Calculated properties

With RPBE//r2SCAN+rVV10, we obtain for the etch step (*Si)2(*SiH)Si• + CH2F2(g) → (*Si)2(*SiH)SiF + CH2F(g) (the dangling bond taking F from CH2F2) on Si(100)-(2×1), with one H on each dimer atom (1.18 nm² cell) (remark: not checked against measurements) an E_ads of the reactant (negative if bound) of 0.12 eV, an overall reaction energy (isolated reactants to isolated products) of -0.50 eV, a reaction energy from separated reactants to adsorbed products of -0.35 eV and a desorption energy E_des of the volatile product of -0.16 eV. Calculations on the reaction O-InMe2* + MeOH → O-InMe(OMe)* + CH4 (co-reactant's ligand exchange; following O-H* + InMe3 → O-InMe2* + CH4; the grafted In is bonded to one O and one OH of the surface) on α-cristobalite SiO2(101) with 4.9 single silanols per nm² (1.63 nm² cell) with r2SCAN+rVV10 (remark: not checked against measurements) yield an E_ads before reaction (negative = bound) of -0.93 eV, an overall reaction energy ΔE (isolated reactants → isolated products) of -0.99 eV, a reaction energy from isolated reactants to adsorbed products (before desorption) of -1.12 eV and a desorption energy of the gaseous byproduct of 0.12 eV.